r2SCAN molecular dynamics gives the recoil ejection of O from the surface of bare bixbyite Y2O3(111) (individual trajectory of oxygen recoiling perpendicularly outward from the very top of the slab, initial kinetic energy 10.19 eV, 3 O–Y bonds to the surface, 0 K, 1.94 nm² cell) a kinetic energy of the O along the normal (at 55.73 fs) of 1.37 eV and a kinetic energy of the O along the normal (at 69.08 fs) of 1.20 eV.